HISS run on threefold-coordinated Ge atom with one dangling bond and three O neighbours, near the interface between GeO₂ and Ge(001), 3.7 Å into the amorphous GeO2 from interface 2, total charge 0, reaction: Ge• + HF → Ge-F + H (remark: one path at one site in one model; the path isn't fully converged; not checked against measurements) finished: transition-state energy, ETS, with the bare neutral dangling bond and HF in the gas phase as the energy zero = 1.50 eV